the reaction CO* → C* + O* on Al-terminated θ-CuAl2(001) precovered with 10.9 O per nm² (surface cell area 1.46 nm²) was studied in harmonic transition-state theory on RPBE//rev-vdW-DF2 (remark: the surface itself rearranges; the layer rearranges into a higher form than its reference, and a lower one may exist; an adsorbed state may be short-lived; the layer has a lower arrangement that the search missed; the saddle has no imaginary mode on a rigid slab; may include a further rebuilding of the surface; the saddle is mainly another motion than the bond's breaking), where its log10 of the forward rate coefficient in s⁻¹ at 200 °C equals 6.2, its log10 of the forward rate coefficient in s⁻¹ at 300 °C equals 7.3 and its log10 of the forward rate coefficient in s⁻¹ at 400 °C equals 8.1.

Within harmonic transition-state theory on optB88-vdW//rev-vdW-DF2, CCN* → C2* + N* on Ru(10-15) (remark: the same calculation in rev-vdW-DF2 missed its lab check on barriers) is found to have a log10 of the forward rate coefficient in s⁻¹ at 200 °C of -2.8, a log10 of the forward rate coefficient in s⁻¹ at 300 °C of -0.1, a log10 of the forward rate coefficient in s⁻¹ at 400 °C of 1.8 and a log10 k_b (s⁻¹ per site, unit coverages) at 300 °C of -7.9.

the reaction AlI3* → AlI2* + I* on Al-terminated Al3Ti(110) was studied in harmonic transition-state theory on rev-vdW-DF2 (remark: this method missed its lab check on barriers; it probably has a faster way to split), where its log10 of the forward rate coefficient in s⁻¹ at 200 °C equals 12.2, its log10 of the forward rate coefficient in s⁻¹ at 300 °C equals 12.2, its log10 of the forward rate coefficient in s⁻¹ at 400 °C equals 12.2, its log10 k_b (s⁻¹ per site, unit coverages) at 300 °C equals 11.9 and its log10 of the reactive sticking coefficient at 300 °C equals 0.0.

the transfer of hfac from adsorbed BOC(CF3)(CHC(CF3)(O)) to the Cu(111) surface to leave an adsorbed B atom (hfac: hexafluoroacetylacetonate) was studied in harmonic transition-state theory on RPBE//rev-vdW-DF2, where its log10 of the forward rate coefficient in s⁻¹ at 200 °C equals -9.6, its log10 of the forward rate coefficient in s⁻¹ at 300 °C equals -5.7, its log10 of the forward rate coefficient in s⁻¹ at 400 °C equals -3.0 and its log10 k_b (s⁻¹ per site, unit coverages) at 300 °C equals 11.3.

Within harmonic transition-state theory on optB88-vdW//rev-vdW-DF2, the HCOOH* fragmentation step giving HCO* + OH* on an Ir(111) slab (remark: the same calculation in rev-vdW-DF2 missed its lab check on barriers) is found to have a log10 of the forward rate coefficient in s⁻¹ at 200 °C of 7.9, a log10 of the forward rate coefficient in s⁻¹ at 300 °C of 8.5, a log10 of the forward rate coefficient in s⁻¹ at 400 °C of 9.0, a log10 k_b (s⁻¹ per site, unit coverages) at 300 °C of 10.0 and a log10 of the reactive sticking coefficient at 300 °C of -1.8.

Mo(PF3)6* dissociation to Mo(PF3)5* and PF3* on the silicon-terminated hexagonal MoSi2(10-11) surface was studied in harmonic transition-state theory on RPBE//rev-vdW-DF2 (remark: the reactant is unbound in this method, so this means little), where its log10 of the forward rate coefficient in s⁻¹ at 200 °C equals -1.9, its log10 of the forward rate coefficient in s⁻¹ at 300 °C equals 0.8 and its log10 of the forward rate coefficient in s⁻¹ at 400 °C equals 2.7.

Within harmonic transition-state theory on RPBE//rev-vdW-DF2, the elementary step SiH2Br* → SiHBr* + H* over the silicon-terminated (021) facet of C49-phase TiSi2 (axis convention a < c < b) (remark: the barrier may be too low, as DFT didn't follow the whole path) is found to have a log10 of the forward rate coefficient in s⁻¹ at 200 °C of 7.7, a log10 of the forward rate coefficient in s⁻¹ at 300 °C of 8.7, a log10 of the forward rate coefficient in s⁻¹ at 400 °C of 9.4 and a log10 k_b (s⁻¹ per site, unit coverages) at 300 °C of 6.5.

Within harmonic transition-state theory on r²SCAN+rVV10//rev-vdW-DF2, SiCH2CHCH2* → CH2CHCH2* + Si* on the (111) face of CoSi2 terminated by Si (remark: the same calculation in rev-vdW-DF2 missed its lab check on barriers) is found to have a log10 of the forward rate coefficient in s⁻¹ at 200 °C of 4.8, a log10 of the forward rate coefficient in s⁻¹ at 300 °C of 6.1, a log10 of the forward rate coefficient in s⁻¹ at 400 °C of 7.1 and a log10 k_b (s⁻¹ per site, unit coverages) at 300 °C of 7.5.

Within harmonic transition-state theory on rev-vdW-DF2, the reaction Mo((CH3)3CN)2* + O* → Mo(CH3C(CH2)(CH3)N)((CH3)3CN)* + OH* on Mo(110) (remark: this method missed its lab check on barriers; a ligand is bound by another atom than usual) is found to have a log10 of the forward reaction rate per site in s⁻¹ at unit coverages and 200 °C of -0.4, a log10 of the forward reaction rate per site in s⁻¹ at unit coverages and 300 °C of 1.9, a log10 of the forward reaction rate per site in s⁻¹ at unit coverages and 400 °C of 3.5 and a log10 k_b (s⁻¹ per site, unit coverages) at 300 °C of 5.7.

the elementary step Mo(NH)F* → Mo(NH)* + F* on β-Mo2N(001) (Mo/N termination) was studied in harmonic transition-state theory on RPBE//rev-vdW-DF2, where its log10 of the forward rate coefficient in s⁻¹ at 200 °C equals -1.0, its log10 of the forward rate coefficient in s⁻¹ at 300 °C equals 1.4 and its log10 of the forward rate coefficient in s⁻¹ at 400 °C equals 3.1.

Within harmonic transition-state theory on optB88-vdW//rev-vdW-DF2, the loss of one H atom from adsorbed SiHCl to the Ni/Si-terminated NiSi(111) surface, leaving SiCl* and H* (remark: the same calculation in rev-vdW-DF2 missed its lab check on barriers; the saddle is mainly another motion than the bond's breaking) is found to have a log10 of the forward rate coefficient in s⁻¹ at 200 °C of 9.2, a log10 of the forward rate coefficient in s⁻¹ at 300 °C of 9.8, a log10 of the forward rate coefficient in s⁻¹ at 400 °C of 10.2 and a log10 k_b (s⁻¹ per site, unit coverages) at 300 °C of 3.5.

Within harmonic transition-state theory on RPBE//rev-vdW-DF2, the reaction Rh(CH2CHCHCH2)(Cp)* → Rh(CH2CHCHCH2)* + (Cp)* on Rh(211) (remark: no saddle, and the path may rise further) is found to have a log10 of the forward rate coefficient in s⁻¹ at 200 °C of 12.4, a log10 of the forward rate coefficient in s⁻¹ at 300 °C of 12.5, a log10 of the forward rate coefficient in s⁻¹ at 400 °C of 12.6, a log10 k_b (s⁻¹ per site, unit coverages) at 300 °C of -0.4 and a log10 of the reactive sticking coefficient at 300 °C of 0.0.